crystal; space group; system; theory; result
osmium; P63/mmc; substitutional Cr atom; optB86b-vdW on r2SCAN geometries; magnetic moment of Cr 0 μB
zirconium carbide; Fm-3m; Cr diffusion by exchange with a vacancy, substitutional on the Zr site, paired with V_Zr; optB86b-vdW on r2SCAN geometries; magnetic moment of Cr (at the transition state) 1.02 μB
Sc-Al compound ScAl; Pm-3m; Cr diffusion by exchange with a vacancy, substitutional on the Al site, paired with V_Al; PBEsol on r2SCAN geometries; magnetic moment of Cr (at the transition state) 1.94 μB
Ru-Al compound Ru2Al3; I4/mmm; Cr diffusion by exchange with a vacancy, substitutional on the Al site, paired with V_Al; RPBE on r2SCAN geometries; magnetic moment of Cr (at the transition state) 1.44 μB